We ran PET-OMAD-S (machine-learned potential) on orthorhombic W2PtPd3 (Pmm2) and found that its softest optical mode frequency at q = 0 (negative if unstable) is 75.38 cm^-1.
When In4Ga2As3Sb3 (P3m1) is calculated with PET-MAD-S 1.6 (machine-learned potential), the softest optical mode frequency at q = 0 (negative if unstable) is 25.66 cm^-1.
We ran HISS on orthorhombic V3C2N (Immm) and found that its softest optical mode frequency at q = 0 (negative if unstable) is -184.4 cm^-1.
When orthorhombic SbNbO4 (Cmc2_1) (under biaxial strain of +1.6% in the (001) plane, other dimensions fixed) is calculated with DFT-HSE06, the softest optical mode frequency at q = 0 (negative if unstable) is 63.27 cm^-1.
When orthorhombic V4WOs (Cmmm) is calculated with DFT-HSE06, the softest optical mode frequency at q = 0 (negative if unstable) is 159.5 cm^-1.
We ran PET-OMAD-S (machine-learned potential) on orthorhombic PbZnSe2 (Pmn2_1) and found that its softest optical mode frequency at q = 0 (negative if unstable) is 31.00 cm^-1.
When tetragonal Ti2WIn (P4/mmm) (+3% uniaxial deformation along [110]) is calculated with DFT-r2SCAN, the softest optical mode frequency at q = 0 (negative if unstable) is 113.4 cm^-1.
We ran EAM (force field) on WPt2Cu (P4/mmm) (+0.75% biaxial strain in the (100) plane) and found that its softest optical mode frequency at q = 0 (negative if unstable) is 68.47 cm^-1.
We ran DFT-PBEsol on orthorhombic TaNb2AsP2 (Imm2) and found that its softest optical mode frequency at q = 0 (negative if unstable) is 57.49 cm^-1.
When A15 Cr3Si ((111) biaxial strain, ε = -1%) is calculated with DFT-r2SCAN, the softest optical mode frequency at q = 0 (negative if unstable) is 224.3 cm^-1.
We ran DFT-HSE06 on CrB-type YSi (Cmcm) and found that its softest optical mode frequency at q = 0 (negative if unstable) is 154.8 cm^-1.
When rhombohedral In7N2P4As (R3m) (-0.75% uniaxial deformation along [11-20]) is calculated with DFT-r2SCAN, the softest optical mode frequency at q = 0 (negative if unstable) is 28.85 cm^-1.
When Ba4SbCl5 (Immm) is calculated with DFT-PBEsol, the softest optical mode frequency at q = 0 (negative if unstable) is 40.42 cm^-1.
We ran DFT-PBEsol on rhombohedral Na4BaSb2 (R-3m) and found that its softest optical mode frequency at q = 0 (negative if unstable) is 58.61 cm^-1.
We ran rVV10 on hexagonal YFI2 (P6_3/mmc) ((11-20) biaxial strain, ε = -3%) and found that its softest optical mode frequency at q = 0 (negative if unstable) is 22.24 cm^-1.
When PdNiO2 (R-3m) (+1% biaxial strain in the (0001) plane) is calculated with DFT-HSE06, the softest optical mode frequency at q = 0 (negative if unstable) is -418.1 cm^-1.
When monoclinic LaSeO3H (P2_1/m) is calculated with DFT-HSE06, the softest optical mode frequency at q = 0 (negative if unstable) is 38.56 cm^-1.
When Cu3In (I4/mmm) is calculated with DFT-HSE06, the softest optical mode frequency at q = 0 (negative if unstable) is 106.5 cm^-1.
We ran DFT (LDA) on cubic MgTiRuIr (F-43m) and found that its softest optical mode frequency at q = 0 (negative if unstable) is 165.5 cm^-1.
When monoclinic Sr2SiO4 (P2_1/m) (under 4 GPa) is calculated with DFT-PBEsol, the softest optical mode frequency at q = 0 (negative if unstable) is 50.99 cm^-1, the average ε_∞ is 3.250 and the zero-frequency electronic refractive index (directional average) is 1.803. In experiments on Sr2SiO4 (phase not stated) at ambient pressure, the refractive index is 1.7275 (at 589 nm, least principal value).
We ran PET-OMat-S (machine-learned potential) on rhombohedral ScGa2Al2N5 (R3m) ((0001) biaxial strain, ε = +0.5%) and found that its softest optical mode frequency at q = 0 (negative if unstable) is 74.97 cm^-1.
We ran DFT-r2SCAN on tetragonal Hg2STe (P-4m2) and found that its softest optical mode frequency at q = 0 (negative if unstable) is 13.47 cm^-1.
When cubic CrPdNi4 (F-43m) is calculated with DFT-PBEsol (remark: not the ground state), the softest optical mode frequency at q = 0 (negative if unstable) is 74.89 cm^-1.
When tetragonal Rb2CdF2Br2 (I4/mmm) is calculated with DFT-PBEsol, the softest optical mode frequency at q = 0 (negative if unstable) is 42.62 cm^-1, the average ε_∞ is 2.957, the zero-frequency electronic refractive index (directional average) is 1.720 and the birefringence Δn (n_e − n_o) is 0.087.